A Rh dopant on a Si site (Rh_Si) in beta-trisilicon tetranitride (charge 0, spin 1/2, about Cs symmetry, nucleus: N with 3 Si at 1.72 Å, 4.41 Å from the atom with the most spin) was studied in DFT-HSE06, where its net p spin on the atom (in its PAW sphere) equals 0.012 electrons.
An O atom (bonded to 2 In and 1 Ga; to 2 In and 2 Ga without the defect; 3.56 Å from the defect) at an O vacancy holding two H (charge +2; as one H on metal and a hydroxyl; the missing O was bonded to 3 Ga; nearest metals Ga at 1.5 Å, Zn at 2.9 Å, Ga at 3.0 Å, Ga at 3.0 Å and Ga at 3.0 Å) in amorphous In-Ga-Zn oxide (In:Ga:Zn = 1:4:1) was studied in LAK on r2SCAN geometries (remark: such values missed their lab check; a learned potential made the glass; includes a lasting rearrangement of the glass), where its quadrupole coupling C_Q of ¹⁷O equals 4.65 MHz.
Within rev-vdW-DF2, the Te_Se + V_Se pair on opposite faces of a free-standing 2H-WSe2 monolayer (remark: not checked against measurements) is found to have a binding energy (positive if they attract) (between neutral defects) of -0.07 eV.
Hg on Si's site in alpha-quartz SiO2 (P3221) (charge +1, spin 3/2, about C1 symmetry, nucleus: O with 1 Si at 1.69 Å and 1 Hg at 1.98 Å, 2.99 Å from the atom with the most spin) was studied in DD-PBE0 on HSE06 geometries (remark: a lower, rearranged state exists; the ground state is unsure), where its isotropic ¹⁷O hyperfine coupling a equals -22.5 MHz, its axial ¹⁷O hyperfine coupling b (A∥ = a + 2b) equals -43.7 MHz, its quadrupole coupling eQVzz/h of ¹⁷O equals -13.2 MHz and its net spin on the atom (in its Voronoi cell) equals 0.860 electrons.